Simulation summary

At the PBEsol level, AgTaNb$_{2}$W$_{4}$ (C2/m, #12) shows a volume of 16.4 Å³ per atom.